Simulation summary

HSE06 ΔSCF on r2SCAN+rVV10 geometries run on (0001) face of beta-Si₃N₄ bearing 6.0 NH₂ and 6.0 NH species per square nanometre, C atom (bonded to H, O and 2 C; one of 4 alike) of intact adsorbed Ti(OiPr)4, coverage 0.67 × 10¹⁴ cm⁻² (remark: its lab check passed, but had no case like this) finished: core-level C 1s binding energy (from the vacuum level of the adsorbate-free surface, calibrated to one measured line) = 290.46 eV
ωB97M-V//r2SCAN+rVV10 run on Mo(CO)₆ on a Ge(100)-(2×1) slab whose dimer atoms each carry one Cl, non-dissociative adsorption, θ = 0.78 nm⁻² (remark: not checked against measurements) finished: adsorption energy (negative if bound) = -0.59 eV
DFT-r2SCAN run on cubic silicon carbide in F4̄3m, no. 216, fully relaxed (111)[11̄0] shear deformation finished: strain energy (at 1.4% shear strain) = 1.0 meV/atom, strain energy (at 3.5% shear strain) = 6.5 meV/atom, strain energy (at 7% shear strain) = 26.0 meV/atom, strain energy (at 10.5% shear strain) = 57.8 meV/atom, strain energy (at 14% shear strain) = 101.1 meV/atom, strain energy (at 17.5% shear strain) = 154.9 meV/atom
optB88-vdW//rev-vdW-DF2 run on CC(CF₃)O adsorbed on the Ir(111) surface (remark: the same calculation in rev-vdW-DF2 missed its lab check) finished: formation energy (against CH4(g), H2O(g), HF(g) and H2(g)) = 5.08 eV